Within DFT (PBEsol), Al4Ni2CoIr [I4mm, No. 107] is found to have a ΔEf of -0.70 eV per atom.

Within DFT (PBEsol), Ta4Al2CN [P-31m] is found to have a ΔEf of -0.66 eV per atom.

TiNiCoTa [F-43m, No. 216] was studied in DFT (PBEsol), where its ΔEf equals -0.24 eV per atom.

CoGe2 [Cmce, No. 64] was studied in vdW-DF2 (remark: doubtful: it includes the strain energy of another functional's geometry), where its ΔEf equals 0.21 eV per atom.